Simulation summary

Compound  Case  Method  Remark  Result
α-cristobalite SiO₂(101) with a single-silanol surface concentration of 4.9 × 10¹⁴ cm⁻²  reaction O-H* + AlMe2(OiPr) → O-AlMe2* + iPrOH (first ligand exchange), slab area 1.63 nm² per cell  HSE06-D3(BJ)//r2SCAN+rVV10  not checked against measurements  initial-state adsorption energy ΔE_ads (negative if energetically favourable) -1.61 eV; ΔE from infinitely separated reactants to infinitely separated products -0.86 eV; reaction energy at the best site found, after byproduct desorption and relative to the separated reactants -1.16 eV; E(adsorbed products before desorption) − E(separated reactants) -2.17 eV; energy cost of releasing the product molecule from the surface into the gas phase 1.31 eV
otherwise H-covered Si(001)-2×1 with rebonded SB steps  reaction AsH2C(CH3)3(g) → AsHC(CH3)3* + H* (dissociative adsorption) at the two atoms of the upper terrace's last dimer (bare Si and bare Si), 4.73 nm² cell  rev-vdW-DF2//r2SCAN+rVV10  not checked against measurements  binding energy before reaction (negative if bound) -1.08 eV; energy of reaction, from isolated reactants to product -2.39 eV